First-principles data

LDA gives a (110)-oriented surface of cesium vanadium chloride (CsVCl6) (space group F-43m) (7.1 Å slab) a computed Eg of 0.99 eV.
r²SCAN+D3(BJ)-ATM predicts that La4AgIn intermetallic (space group P4/mmm) has a computed Eg of 0.00 eV.
HSE06 predicts that Lu3In3Te2Se4 (space group P1) has a computed Eg of 1.29 eV.
r²SCAN+rVV10 predicts that titanium platinum selenide (Ti2PtSe6) (space group P-31m) has a computed Eg of 0.26 eV.